Calculated properties

With DFT (r2SCAN), we obtain for a Zn atom (bonded to 4 O; 3.86 Å from the defect) at an O vacancy (charge +2; the missing O was bonded to 2 In and 2 Zn; nearest metals Zn at 1.8 Å, In at 2.6 Å, Zn at 2.6 Å, In at 2.7 Å and In at 3.4 Å) in amorphous In-Ga-Zn-O (In:Ga:Zn = 2:1:3) (remark: not checked against measurements; a learned potential made the glass; includes a lasting rearrangement of the glass; without the cell's charged background, about 0.2 eV higher per unit of positive charge; with the core hole its sign may differ) an initial-state Zn 1s binding-energy shift (relative to its element's mean in the defect-free film) of 0.49 eV and an initial-state Zn 1s binding-energy shift (relative to the same atom without the defect) of -0.02 eV.

Calculations on a Zn atom (bonded to 5 O; 2.29 Å from the defect) at an O vacancy with one H 3.7 Å away (charge -1; as H on metal; the missing O was bonded to 1 Ga and 3 Zn; the metals nearest to the vacant site are Ga at 1.3 Å, Ga at 1.7 Å, Zn at 2.3 Å, Zn at 3.3 Å and Zn at 3.4 Å) in amorphous In-Ga-Zn-O (In:Ga:Zn = 1:3:6) with DFT (r2SCAN) (remark: not checked against measurements; a learned potential made the glass; metals trap two of the electrons, and in HSE06 such forms are almost never as stable as charge +1; without the cell's charged background, about 0.2 eV higher per unit of positive charge; with the core hole its sign may differ) yield an initial-state Zn 1s binding-energy shift (relative to its element's mean in the defect-free film) of 0.04 eV and an initial-state Zn 1s binding-energy shift (relative to the same atom without the defect) of -0.13 eV.

Calculations on a Zn atom (bonded to 4 O; 3.95 Å from the defect) at interstitial H (charge -1; as H on metal; nearest metals Zn at 1.6 Å, Zn at 1.7 Å, In at 3.1 Å, In at 3.4 Å and Zn at 3.4 Å) in amorphous In-Ga-Zn-O (In:Ga:Zn = 5:1:6) with DFT (r2SCAN) (remark: not checked against measurements; a learned potential made the glass; usually not the lowest form at this charge; includes a lasting rearrangement of the glass; without the cell's charged background, about 0.2 eV higher per unit of positive charge; with the core hole its sign may differ) yield an initial-state Zn 1s binding-energy shift (relative to its element's mean in the defect-free film) of 0.50 eV and an initial-state Zn 1s binding-energy shift (relative to the same atom without the defect) of 0.23 eV.

With DFT (r2SCAN), we obtain for a Zn atom (bonded to 4 O; 3.73 Å from the defect) at interstitial H (charge +1; as a hydroxyl; nearest metals Zn at 2.3 Å, Zn at 2.5 Å, Zn at 2.5 Å, In at 2.6 Å and Zn at 2.7 Å) in a-In-Zn-O (cation ratio In:Zn = 1:2) (remark: not checked against measurements; a learned potential made the glass; without the cell's charged background, about 0.2 eV higher per unit of positive charge; with the core hole its sign may differ) an initial-state Zn 1s binding-energy shift (relative to its element's mean in the defect-free film) of 0.08 eV and an initial-state Zn 1s binding-energy shift (relative to the same atom without the defect) of 0.19 eV.

With DFT (r2SCAN), we obtain for a Zn atom (bonded to 4 O; 2.61 Å from the defect) at interstitial H (charge -1; as H on metal; nearest metals In at 1.8 Å, Zn at 2.6 Å, In at 3.1 Å, Zn at 3.1 Å and Zn at 3.1 Å) in a-In-Zn-O (cation ratio In:Zn = 1:1) (remark: not checked against measurements; a learned potential made the glass; usually not the lowest form at this charge; without the cell's charged background, about 0.2 eV higher per unit of positive charge; with the core hole its sign may differ) an initial-state Zn 1s binding-energy shift (relative to its element's mean in the defect-free film) of -0.26 eV and an initial-state Zn 1s binding-energy shift (relative to the same atom without the defect) of 0.03 eV.

With DFT (r2SCAN), we obtain for a Zn atom (bonded to 4 O; 2.92 Å from the defect) at an O vacancy with one H 3.2 Å away (charge -1; as H on metal; the missing O was bonded to 4 Zn; the metals nearest to the vacant site are Zn at 1.5 Å, Zn at 1.6 Å, Zn at 2.0 Å, Zn at 2.7 Å and Zn at 3.2 Å) in a-In-Zn-O (cation ratio In:Zn = 1:3) (remark: not checked against measurements; a learned potential made the glass; it may ionize in a larger cell; metals trap two of the electrons, and in HSE06 such forms are almost never as stable as charge +1; without the cell's charged background, about 0.2 eV higher per unit of positive charge; with the core hole its sign may differ) an initial-state Zn 1s binding-energy shift (relative to its element's mean in the defect-free film) of -0.50 eV and an initial-state Zn 1s binding-energy shift (relative to the same atom without the defect) of -0.12 eV.

With DFT (r2SCAN), we obtain for a Zn atom (bonded to 4 O; 3.87 Å from the defect) at an O vacancy holding two H (charge 0; as two H on metals; the missing O was bonded to 1 Ga and 2 Zn; nearest metals Ga at 1.9 Å, Zn at 1.9 Å, Zn at 2.1 Å, Zn at 3.1 Å and Ga at 3.3 Å) in amorphous In-Ga-Zn oxide (In:Ga:Zn = 1:1:2) (remark: not checked against measurements; a learned potential made the glass; with the core hole its sign may differ) an initial-state Zn 1s binding-energy shift (relative to its element's mean in the defect-free film) of -0.12 eV and an initial-state Zn 1s binding-energy shift (relative to the same atom without the defect) of -0.05 eV.

Calculations on a Zn atom (bonded to 4 O; 3.16 Å from the defect) at an O vacancy (charge 0; the missing O was bonded to 4 Zn; nearest metals Zn at 1.6 Å, Zn at 1.7 Å, Zn at 1.9 Å, Zn at 2.4 Å and Zn at 3.1 Å) in a-Ga-Zn-O (cation ratio Ga:Zn = 1:5) with DFT (r2SCAN) (remark: not checked against measurements; a learned potential made the glass; with the core hole its sign may differ) yield an initial-state Zn 1s binding-energy shift (relative to its element's mean in the defect-free film) of -0.64 eV and an initial-state Zn 1s binding-energy shift (relative to the same atom without the defect) of 0.06 eV.